Calculated properties

At the PET-OMAD-S (machine-learned potential) level, hexagonal WSi<sub>2</sub> (+2.25% (10-10) biaxial strain, out-of-plane dimension fixed) shows an energy difference ΔE with respect to the unstrained lattice of 21.29 meV atom⁻¹ and a mean in-plane normal stress in the tension-positive convention of 10.73 GPa.